Calculated properties

crystal & symmetry & functional & volume [Å³ per atom] \\
\hline
GaIrTiZn & F-43m & HSE06 & 14 \\
AgF8Sc2 & C2/m & r2SCAN & 13 \\